Calculations on Sn5Pb3S2Se2Te4 (P1) with PBEsol yield a ΔH_mix relative to Pb4SSeTe2 (C2/m) and Sn4SSeTe2 (C2/m) of 4.275 meV per atom.